RbLiMnTe2 [I-4m2]
functional: Boltzmann equation in r2SCAN+rVV10
remark: without scattering by spins
ratio of κL in the most conductive direction to that in the least conductive at 300 K (Boltzmann transport, r²SCAN): 2.21
300 K lattice thermal conductivity (LTC) in the lowest-κ direction from r2SCAN Boltzmann transport calculations: 1.00 W/(m K)
lattice thermal conductivity (κxx + κyy + κzz)/3 at 300 K (r2SCAN, BTE): 1.81 W/(m K)

In5SnSb3Te [P1]
functional: Boltzmann equation in r2SCAN+rVV10
remark: without scattering by electrons
ratio of κL in the most conductive direction to that in the least conductive at 300 K (Boltzmann transport, r²SCAN): 1.04
300 K lattice thermal conductivity (LTC) in the lowest-κ direction from r2SCAN Boltzmann transport calculations: 5.58 W/(m K)
average κ_lat (r2SCAN+vdW, 300 K): 5.7 W/(m K)

monoclinic Cu2SiTe3 [Cc]
functional: Boltzmann equation in r2SCAN+rVV10
ratio of κL in the most conductive direction to that in the least conductive at 300 K (Boltzmann transport, r²SCAN): 1.07
300 K lattice thermal conductivity (LTC) in the lowest-κ direction from r2SCAN Boltzmann transport calculations: 6.78 W/(m K)
mean relative spectral width of the phonon modes at 300 K from Boltzmann transport theory at the r²SCAN level: 1.22 %
lattice thermal conductivity (κxx + κyy + κzz)/3 at 300 K (r2SCAN, BTE): 6.99 W/(m K)

triclinic VS2Br2 [P-1]
functional: Boltzmann equation in r2SCAN+rVV10
remark: without scattering by spins
ratio of κL in the most conductive direction to that in the least conductive at 300 K (Boltzmann transport, r²SCAN): 6.86
300 K lattice thermal conductivity (LTC) in the lowest-κ direction from r2SCAN Boltzmann transport calculations: 0.95 W/(m K)
average κ_lat (r2SCAN+vdW, 300 K): 4.1 W/(m K)

tetragonal MgInAlS4 [I-4]
functional: Boltzmann equation in r2SCAN+rVV10
ratio of κL in the most conductive direction to that in the least conductive at 300 K (Boltzmann transport, r²SCAN): 1.34
300 K lattice thermal conductivity (LTC) in the lowest-κ direction from r2SCAN Boltzmann transport calculations: 6.58 W/(m K)
average frequency-normalised phonon broadening at 300 K from r2SCAN including dispersion interactions: 1.1 %
lattice thermal conductivity (κxx + κyy + κzz)/3 at 300 K (r2SCAN, BTE): 7.32 W/(m K)

FeTa2O6 [P42/mnm]
functional: Boltzmann equation in r2SCAN
remark: without scattering by spins
ratio of κL in the most conductive direction to that in the least conductive at 300 K (Boltzmann transport, r²SCAN): 1.14
300 K lattice thermal conductivity (LTC) in the lowest-κ direction from r2SCAN Boltzmann transport calculations: 5.25 W/(m K)
average κL (r2SCAN, 300 K): 5.73 W/(m K)

rhombohedral PaOI2 [R3m]
functional: Boltzmann equation in r2SCAN+rVV10
remark: without scattering by spins
ratio of κL in the most conductive direction to that in the least conductive at 300 K (Boltzmann transport, r²SCAN): 8.87
300 K lattice thermal conductivity (LTC) in the lowest-κ direction from r2SCAN Boltzmann transport calculations: 1.07 W/(m K)
average κ_lat (r2SCAN+vdW, 300 K): 6.7 W/(m K)

orthorhombic Mg2HgS3 [Fdd2]
functional: Boltzmann equation in r2SCAN+rVV10
ratio of κL in the most conductive direction to that in the least conductive at 300 K (Boltzmann transport, r²SCAN): 1.06
300 K lattice thermal conductivity (LTC) in the lowest-κ direction from r2SCAN Boltzmann transport calculations: 1.60 W/(m K)
mean relative spectral width of the phonon modes at 300 K from Boltzmann transport theory at the r²SCAN level: 2.47 %
lattice thermal conductivity (κxx + κyy + κzz)/3 at 300 K (r2SCAN, BTE): 1.65 W/(m K)

monoclinic MgCd2Te3 [Cc]
functional: Boltzmann equation in r2SCAN+rVV10
ratio of κL in the most conductive direction to that in the least conductive at 300 K (Boltzmann transport, r²SCAN): 1.13
300 K lattice thermal conductivity (LTC) in the lowest-κ direction from r2SCAN Boltzmann transport calculations: 3.28 W/(m K)
mean relative spectral width of the phonon modes at 300 K from Boltzmann transport theory at the r²SCAN level: 1.76 %
lattice thermal conductivity (κxx + κyy + κzz)/3 at 300 K (r2SCAN, BTE): 3.48 W/(m K)

monoclinic TlY5Te5 [C2/m]
functional: Boltzmann equation in r2SCAN
remark: without scattering by electrons; metallic, and in good metals electrons carry most of the heat; the lattice part leaves out scattering by electrons, so may be too high
ratio of κL in the most conductive direction to that in the least conductive at 300 K (Boltzmann transport, r²SCAN): 2.08
300 K lattice thermal conductivity (LTC) in the lowest-κ direction from r2SCAN Boltzmann transport calculations: 3.94 W/(m K)
lattice thermal conductivity (κxx + κyy + κzz)/3 at 300 K (r2SCAN, BTE): 5.52 W/(m K)

tetragonal MgCd2ZnSe4 [I-4]
functional: Boltzmann equation in r2SCAN+rVV10
ratio of κL in the most conductive direction to that in the least conductive at 300 K (Boltzmann transport, r²SCAN): 1.09
300 K lattice thermal conductivity (LTC) in the lowest-κ direction from r2SCAN Boltzmann transport calculations: 4.80 W/(m K)
average frequency-normalised phonon broadening at 300 K from r2SCAN including dispersion interactions: 1.5 %
lattice thermal conductivity (κxx + κyy + κzz)/3 at 300 K (r2SCAN, BTE): 5.07 W/(m K)

tetragonal CdMnGa4S8 [P-4]
functional: Boltzmann equation in r2SCAN+rVV10
remark: without scattering by spins
ratio of κL in the most conductive direction to that in the least conductive at 300 K (Boltzmann transport, r²SCAN): 1.09
300 K lattice thermal conductivity (LTC) in the lowest-κ direction from r2SCAN Boltzmann transport calculations: 6.86 W/(m K)
average κ_lat (r2SCAN+vdW, 300 K): 7.06 W/(m K)

rhombohedral CuGePS [R3m]
functional: Boltzmann equation in r2SCAN+rVV10
remark: without scattering by electrons
ratio of κL in the most conductive direction to that in the least conductive at 300 K (Boltzmann transport, r²SCAN): 1.15
300 K lattice thermal conductivity (LTC) in the lowest-κ direction from r2SCAN Boltzmann transport calculations: 18.54 W/(m K)
lattice thermal conductivity (κxx + κyy + κzz)/3 at 300 K (r2SCAN, BTE): 20.40 W/(m K)

Mn2ScO6 [P-31m]
functional: Boltzmann equation in r2SCAN
remark: without scattering by electrons or spins; metallic, and in good metals electrons carry most of the heat; the lattice part leaves out scattering by electrons, so may be too high
ratio of κL in the most conductive direction to that in the least conductive at 300 K (Boltzmann transport, r²SCAN): 1.63
300 K lattice thermal conductivity (LTC) in the lowest-κ direction from r2SCAN Boltzmann transport calculations: 7.05 W/(m K)
average κL (r2SCAN, 300 K): 10.0 W/(m K)

tetragonal Cu2InGaTe4 [I-4]
functional: Boltzmann equation in r2SCAN
ratio of κL in the most conductive direction to that in the least conductive at 300 K (Boltzmann transport, r²SCAN): 1.03
300 K lattice thermal conductivity (LTC) in the lowest-κ direction from r2SCAN Boltzmann transport calculations: 7.68 W/(m K)
mode-averaged phonon linewidth normalized by frequency at 300 K with the r2SCAN meta-GGA: 1.2 %
lattice thermal conductivity (κxx + κyy + κzz)/3 at 300 K (r2SCAN, BTE): 7.85 W/(m K)

tetragonal Ag2BeSnTe4 [I-42m]
functional: Boltzmann equation in r2SCAN+rVV10
remark: without scattering by electrons
ratio of κL in the most conductive direction to that in the least conductive at 300 K (Boltzmann transport, r²SCAN): 1.47
300 K lattice thermal conductivity (LTC) in the lowest-κ direction from r2SCAN Boltzmann transport calculations: 1.49 W/(m K)
average κ_lat (r2SCAN+vdW, 300 K): 1.96 W/(m K)